Simulation summary

Within LAK + Boltzmann transport with a constant relaxation time, Zr2Ni2In (P4/mbm) (r2SCAN structure) (remark: the same calculation in r2SCAN missed its lab check on Hall coefficients for a constant mean free path; so anisotropic that a polycrystal's value can lie far from the mean) is found to have an ordinary R_H at 295 K (H ∥ a, low-field limit, negative if electron-like) of 3.51 ×10⁻¹⁰ m³/C, a normal Hall coefficient at 295 K in a weak magnetic field parallel to c (negative for n-type conduction) of 9.71 ×10⁻¹⁰ m³/C and an ordinary Hall coefficient R_0 in the weak-field limit at 295 K, averaged over directions (negative for electron-like carriers) of 5.58 ×10⁻¹⁰ m³/C. The reaction [C8H10O2Si]H* + RuO4 → [C8H10O2Si]ORuO2(OH)* at a full inhibitor layer of trimethoxy(phenyl)silane (bound by SiPh(OMe)3 + H* → SiC8H11O2* + CH4O; 2.1 per nm²), less one molecule per cell, on amorphous SiO2 with 4.1 OH per nm² (1.45 nm² cell, gas at 10 Pa) was studied in transition-state theory on HSE06-D3(BJ)//r²SCAN+rVV10 (remark: not checked against measurements; a lower path may exist; its electronic state is in doubt; one patch of a glass that a learned potential made; the reference layer relaxed to a lower form; the slab has a lower form; with estimated vibrations), where its log10(r_net / s⁻¹) per site at 150 °C, competing reactions neglected equals -5.1, its log10(r_net / s⁻¹) per site at 250 °C, competing reactions neglected equals -4.1 and its log10(r_net / s⁻¹) per site at 350 °C, competing reactions neglected equals -3.3. The etch step (*Si)GeF3 + H2O(g) → *SiH + GeF3(OH)(g) (H2O breaking the last Ge-Si back bond) on H-terminated Si(111) (one H per surface Si atom) (1.15 nm² cell) was studied in transition-state theory on HSE06-D3(BJ)//r²SCAN+rVV10 with a ωB97M-V cluster correction (remark: r2SCAN+rVV10 missed its lab check on barriers), where its log₁₀[r(1 Torr, 25 °C)/s⁻¹] for reaction from the gas phase (r per free site) equals -34.4, its log₁₀[r(1 Torr, 250 °C)/s⁻¹] for reaction from the gas phase (r per free site) equals -18.7, its log₁₀[r(1 Torr, 600 °C)/s⁻¹] for reaction from the gas phase (r per free site) equals -10.2, its log10 of the rate constant in s⁻¹ for reaction from the adsorbed state at 25 °C equals -28.2 and its log10 of the rate constant in s⁻¹ for reaction from the adsorbed state at 250 °C equals -10.9. An As_O center in monoclinic HfO2 (P21/c) (on the O site with 3 Hf neighbours at a mean 2.08 Å, net spin 0 μB at charge +3 and 1 μB at charge +2, in a metastable form at charge +3) was studied in hybrid DFT (HSE06) (remark: it has rearranged away from the named sites; one charge is never the lowest (negative U); the host also self-traps holes; such barriers missed their lab check, and real ones can be far lower), where its classical activation energy for hole capture at charge +2, from the CC diagram equals 0.84 eV and its Marcus activation energy for hole capture by the defect in charge state +2 equals 0.16 eV.